DFT results

1T-SiTe2
functional: r2SCAN+D4
shear modulus: 11 GPa
Young's modulus: 30 GPa

Cd2FeO6Sb in P21/c
functional: r²SCAN
ΔHf: -1.51 eV per atom

CdGaPS in R3m
functional: Boltzmann equation in r2SCAN
relative coherence contribution to the lattice thermal conductivity at 300 K (BTE, r2SCAN): 0.00 %
max/min LTC anisotropy at 300 K (DFT-r2SCAN + BTE): 1.30
κ_lat along the lowest-conductivity axis (T = 300 K, r²SCAN): 16.0 W m-1 K-1
mean fractional phonon linewidth at T = 300 K from r²SCAN Boltzmann transport calculations: 0.70 %
isotropic average of the lattice thermal conductivity tensor at 300 K (Boltzmann transport, r2SCAN meta-GGA): 19.06 W m-1 K-1

Hg2S3TeZn2(101) surface in C2
functional: r2SCAN+rVV10
surface formation energy: 0.42 J/m2

GePtY in Pnma
functional: r²SCAN
shear modulus: 61 GPa
Young's modulus: 158 GPa

CoFe14Ga in Cmmm
functional: r²SCAN
shear modulus: 79 GPa
Young's modulus: 206 GPa

Na2PdS2(010) surface in Cmc21
functional: r2SCAN+rVV10
surface formation energy: 0.70 J/m2

Zr4Ga5 in I4/mmm, (101) surface
functional: r²SCAN
surface formation energy: 1.64 J/m2